Q: What does DFT-HSE06 give for trigonal Ca<sub>2</sub>Cu<sub>4</sub>SiGe (P-3m1)?
A: The density of states within about 0.2 eV of the Fermi energy is 0.273 states/eV per atom.